Computed values

formula	space group	functional	L* value	colour parameter a*	b*	CIELAB chroma C*
SrCa4Mg5	#123	r²SCAN	82	-3	1	3
YAgGa	#12	r²SCAN	75	1	8	8
BaPtZn3	Imma	r²SCAN	72	3	2	3
CrIr3	#221	r²SCAN	85	-2	-2	3
ScMg2Au3	#123	r²SCAN	85	3	9	9
Co4ZnAl5	#123	r²SCAN	78	-5	6	8
LaIrSi	P21/c	r²SCAN	74	0.00	-1	1
SrCaAu2Sb2	#164	r2SCAN+rVV10	77	-2	1	3
YMg3Ag2	#12	r²SCAN	87	0.00	0.00	0.00
Co8Zn	#139	r²SCAN	84	0.00	6	6
Zr4NS	#109	r²SCAN	77	-1	2	2
SrIn	#51	r²SCAN	80	0.00	-6	6
CaY2HfN4	#10	r²SCAN	59	1	3	3
LiMg3Zn	#63	r²SCAN	91	-1	-2	2
RhTaO4	#65	r²SCAN	57	0.00	-4	4
Sc4SiCBi	#63	r²SCAN	72	-1	3	3
CaYPd5As2	#123	r²SCAN	80	-1	8	8
TiCoGa	P-62m	r²SCAN	80	0.00	0.00	0.00
BaAgGa11	#12	r²SCAN	92	0.00	-1	1
Sr3Pt2Ga3	Cmcm	r²SCAN	76	0.00	4	4
TiTaN	#123	r²SCAN	76	2	-4	4
MoMnPt6	#123	r²SCAN	85	-1	2	3
Ni4PtZn5	#123	r²SCAN	80	0.00	12	12
Pd6SnTe2	I4mm	r²SCAN	83	0.00	4	4